First-principles data

Calculations on a substrate-free ZrO2 film with a thickness of 5 cation layers, cut parallel to the (111) plane of the polar Pca21 crystal (c as polar axis, peroxo groups on both surfaces from 4 additional O per 46 Å² on each) with r2SCAN+rVV10 (remark: not checked against measurements) yield a mean bond length of peroxide O bound to 3 cations (at the polarization's positive face) of 2.20 Å and a mean Bader charge of peroxide O bound to 3 cations (at the polarization's positive face) of -0.80 e.
Calculations on an unsupported (112) nanosheet comprising 8 cationic layers of t-Hf0.5Zr0.5O2 (P42/nmc) (alternating Hf/Zr planes, coverage of 3 O_ads (peroxo) per 37 Å² per side, indexed to a 3.6 × 3.6 × 5.2 Å cell) with r2SCAN+rVV10 (remark: not checked against measurements; it may have no barrier to the lower form; only metastable) yield a mean bond length of peroxide O bound to 3 cations (at the face with the lower vacuum level) of 2.16 Å and a mean Bader charge of peroxide O bound to 3 cations (at the face with the lower vacuum level) of -0.79 e.